Computed values

AlBiO3 [No. 160]; WC; harmonic average of the effective mass of holes over crystal directions 2.164 m₀
LaLiO8Te2 [No. 82]; mBJ (remark: doubtful); harmonic average of the effective mass of holes over crystal directions 5.504 m₀